DFT results

Formula; Symmetry; Case; Method; Result
CaLaAsSe; No. 160; -; BEEF-vdW; directionally averaged hole effective mass (harmonic mean) 0.643 m_0
MgCdS2; P-4m2; neutral Cd-on-S antisite, 32-atom cell, from the pure elements; r²SCAN; formation energy 5.63 eV